| Crystal | Space group | Case | Functional | d<sub>min</sub>(N-Cu) [Å] |
|---|---|---|---|---|
| cubic copper | Fm-3m, no. 225 | substitutional-interstitial Ta-N pair (Ta on the Cu site), cell with 108 lattice sites, defect–defect distance 1.90 Å, 4 bridging host atoms, N 5-fold coordinated to Cu | DFT (r2SCAN) | 1.92 |